First-principles data

An O atom (bonded to 2 Ga and 1 Zn; 1.93 Å from the defect) at an O vacancy (charge +2; the missing O was bonded to 1 Ga and 3 Zn; nearest metals Ga at 2.2 Å, Zn at 2.7 Å, Zn at 2.8 Å, Zn at 2.8 Å and Zn at 3.1 Å) in amorphous GaZnO_x (Ga/Zn = 1/1) was studied in r²SCAN (remark: such values missed their lab check; a learned potential made the glass; includes a lasting rearrangement of the glass; the sign means little, as η is near 1), where its NQCC C_Q for ¹⁷O equals -4.45 MHz and its electric field gradient asymmetry parameter equals 0.98.
Within r²SCAN, an O atom (bonded to 4 In; 3.24 Å from the defect) at an O vacancy (charge +2; the missing O was bonded to 2 In and 2 Zn; nearest metals Zn at 2.4 Å, In at 2.5 Å, Zn at 2.7 Å, In at 2.8 Å and Zn at 2.9 Å) in amorphous InZnO_x (In/Zn = 1/1) (remark: such values missed their lab check; a learned potential made the glass) is found to have a NQCC C_Q for ¹⁷O of -1.73 MHz and an electric field gradient asymmetry parameter of 0.59.
An O atom (bonded to 3 In at 2.08 to 2.19 Å) in amorphous In-Ga oxide (In:Ga = 2:1) (defect-free, quenched sample 8) was studied in LAK on r2SCAN geometries (remark: such values missed their lab check; a learned potential made the glass), where its NQCC C_Q for ¹⁷O equals 2.29 MHz.
Within r2SCAN with semicore states, an O atom (bonded to 4 Zn at 1.96 to 2.04 Å) (the higher in coupling of 2 such) in amorphous InZnO_x (In/Zn = 1/5) (defect-free, quenched sample 5) (remark: such values missed their lab check; a learned potential made the glass) is found to have a NQCC C_Q for ¹⁷O of -2.53 MHz.
Within LAK on r2SCAN geometries, an O atom (bonded to 1 In and 2 Ga at 1.84 to 2.19 Å) in amorphous In-Ga-Zn oxide (In:Ga:Zn = 2:3:1) (defect-free, quenched sample 6) (remark: such values missed their lab check; a learned potential made the glass) is found to have a NQCC C_Q for ¹⁷O of 4.66 MHz.
An O atom (bonded to 1 In, 1 Ga and 2 Zn; 3.09 Å from the defect) at an O vacancy with one H 2.7 Å away (charge -1; as H on metal; the missing O was bonded to 2 In and 2 Zn; the metals nearest to the vacant site are In at 1.7 Å, Zn at 1.9 Å, In at 2.0 Å, Zn at 2.7 Å and Ga at 3.6 Å) in amorphous In-Ga-Zn oxide (In:Ga:Zn = 5:1:6) was studied in LAK on r2SCAN geometries (remark: such values missed their lab check; a learned potential made the glass; it may ionize in a larger cell; metals trap two of the electrons, and in HSE06 such forms are almost never as stable as charge +1; the sign means little, as η is near 1), where its NQCC C_Q for ¹⁷O equals 1.63 MHz.
An O atom (bonded to 2 In and 1 Ga; 3.49 Å from the defect) at interstitial H (charge +1; as a hydroxyl; nearest metals Ga at 2.5 Å, In at 2.6 Å, In at 2.7 Å, In at 2.8 Å and In at 2.8 Å) in a-InGaZnO (In:Ga:Zn = 3:2:1) was studied in HSE06 on r2SCAN geometries (remark: such values missed their lab check; a learned potential made the glass), where its NQCC C_Q for ¹⁷O equals 4.96 MHz.
An O atom (bonded to 2 In and 1 Ga; 3.78 Å from the defect) at an O vacancy (charge +2; the missing O was bonded to 2 In and 1 Ga; nearest metals In at 2.2 Å, In at 2.3 Å, Ga at 2.8 Å, Ga at 3.3 Å and Ga at 3.5 Å) in amorphous In-Ga oxide (In:Ga = 1:2) was studied in LAK on r2SCAN geometries (remark: such values missed their lab check; a learned potential made the glass; includes a lasting rearrangement of the glass), where its NQCC C_Q for ¹⁷O equals 5.08 MHz.
Within LAK on r2SCAN geometries, an O atom (bonded to 3 In and 1 Ga at 1.87 to 2.35 Å) in a-InGaZnO (In:Ga:Zn = 2:1:2) (defect-free, quenched sample 6) (remark: such values missed their lab check; a learned potential made the glass) is found to have a NQCC C_Q for ¹⁷O of -4.26 MHz.
An O atom (of a hydroxyl; neighbours Zn at 2.09 Å (which has 4 O), In at 2.19 Å (6 O), In at 2.34 Å (6 O); H at 0.986 Å; 0.99 Å from the defect) at interstitial H (charge +1; as a hydroxyl; nearest metals Zn at 2.4 Å, Zn at 2.4 Å, Zn at 2.6 Å, In at 2.6 Å and In at 2.9 Å) in amorphous InZnO_x (In/Zn = 1/3) was studied in LAK on r2SCAN geometries (remark: such values missed their lab check; a learned potential made the glass), where its NQCC C_Q for ¹⁷O equals -5.54 MHz and its electric field gradient asymmetry parameter equals 0.40.
Within HSE06 on r2SCAN geometries, an O atom (bonded to 1 Ga and 3 Zn; 3.36 Å from the defect) at interstitial H (charge -1; as H on metal; nearest metals Zn at 1.6 Å, Ga at 2.6 Å, Zn at 2.7 Å, Zn at 3.0 Å and Ga at 3.0 Å) in amorphous GaZnO_x (Ga/Zn = 1/5) (remark: such values missed their lab check; a learned potential made the glass; usually not the lowest form at this charge; includes a lasting rearrangement of the glass) is found to have a NQCC C_Q for ¹⁷O of 1.56 MHz.
Within LAK on r2SCAN geometries, an O atom (bonded to 2 Ga and 1 Zn; 3.83 Å from the defect) at an O vacancy (charge 0; the missing O was bonded to 3 Ga; nearest metals Ga at 1.5 Å, Ga at 1.5 Å, Ga at 2.0 Å, Ga at 3.2 Å and Zn at 3.3 Å) in amorphous Ga-Zn oxide (Ga:Zn = 5:1) (remark: such values missed their lab check; a learned potential made the glass; the sign means little, as η is near 1) is found to have a NQCC C_Q for ¹⁷O of -5.27 MHz.
Within r2SCAN with semicore states, an O atom (bonded to 3 In and 1 Ga at 1.98 to 2.32 Å) in a-InGaZnO (In:Ga:Zn = 2:1:1) (defect-free, quenched sample 8) (remark: such values missed their lab check; a learned potential made the glass) is found to have a NQCC C_Q for ¹⁷O of 2.00 MHz.
An O atom (bonded to 3 In; 3.11 Å from the defect) at an O vacancy holding one H (charge -1; as H on metal; the missing O was bonded to 4 In; nearest metals In at 2.0 Å, In at 2.0 Å, In at 2.5 Å, In at 2.5 Å and Zn at 3.4 Å) in a-InGaZnO (In:Ga:Zn = 10:1:1) was studied in LAK on r2SCAN geometries (remark: such values missed their lab check; a learned potential made the glass; it may ionize in a larger cell; metals trap two of the electrons, and in HSE06 such forms are almost never as stable as charge +1), where its NQCC C_Q for ¹⁷O equals 3.59 MHz.
An O atom (bonded to 3 In and 1 Zn; 3.49 Å from the defect) at interstitial H (charge +1; as a hydroxyl; nearest metals Zn at 2.4 Å, Zn at 2.6 Å, In at 2.7 Å, In at 2.9 Å and In at 2.9 Å) in amorphous InZnO_x (In/Zn = 2/1) was studied in r²SCAN (remark: such values missed their lab check; a learned potential made the glass), where its NQCC C_Q for ¹⁷O equals 1.22 MHz and its electric field gradient asymmetry parameter equals 0.87.
An O atom (bonded to 1 In and 2 Ga; to 1 In and 3 Ga without the defect; 3.24 Å from the defect) at an O vacancy holding two H (charge 0; as two H on metals; the missing O was bonded to 3 Ga; nearest metals Ga at 2.0 Å, Ga at 2.1 Å, Ga at 2.5 Å, Ga at 3.4 Å and In at 3.5 Å) in amorphous In-Ga oxide (In:Ga = 1:5) was studied in LAK on r2SCAN geometries (remark: such values missed their lab check; a learned potential made the glass), where its NQCC C_Q for ¹⁷O equals 3.83 MHz.